ScZr2Rh in Immm, No. 71 by DFT-r2SCAN => mean Bader charge (Sc) 1.42 e, mean Bader charge (Zr) 0.45 e, mean Bader charge (Rh) -2.31 e
CeUZn2Sb2O2 in P4mm by DFT-r2SCAN => electrons per atom (filled shells, Ce 5d) 1.4, band centre from the Fermi level (filled shells, Ce 5d) -5.18 eV, electrons per atom (filled shells, Ce 4f) 1.3, band centre from the Fermi level (filled shells, Ce 4f) -0.72 eV, electrons per atom (filled shells, U 6d) 1.6, band centre from the Fermi level (filled shells, U 6d) -5.24 eV
CaRuPdSi2 in I-4m2, No. 119 by DFT-r2SCAN => reflectance (450 nm) 44 %, reflectance (550 nm) 46 %, reflectance (633 nm) 55 %, reflectance (650 nm) 55 %
Ba4US6 in R-3c, No. 167 by r2SCAN+rVV10 => electron mass (in the ab plane) 3.6 m_e, electron mass (along c) 4.7 m_e
Sr6MgAg2 in Immm, No. 71 by DFT-r2SCAN => mean Bader charge (Sr) 0.97 e, mean Bader charge (Mg) -1.94 e, mean Bader charge (Ag) -1.94 e
Sm2NiGa9Ge2 in P4/nmm, No. 129 by DFT-r2SCAN => electrons per atom (filled shells, Ga 4p) 2.0, band centre from the Fermi level (filled shells, Ga 4p) -3.78 eV, electrons per atom (filled shells, Ge 4s) 1.3, band centre from the Fermi level (filled shells, Ge 4s) -8.62 eV, electrons per atom (filled shells, Ge 4p) 2.6, band centre from the Fermi level (filled shells, Ge 4p) -3.49 eV
RbAg2AsO4 in I-42m by DFT-r2SCAN => mean Bader charge (Rb) 0.85 e, mean Bader charge (Ag) 0.64 e, mean Bader charge (As) 2.75 e, mean Bader charge (O) -1.22 e
Ti2Rh5As in Pbam, No. 55 by DFT-r2SCAN => sunlight absorbed by an opaque piece 42 %, daylight through a 10 nm film 12 %, width of hyperbolic range 0.00 eV, mean interband ε2 from 800 to 2500 nm 39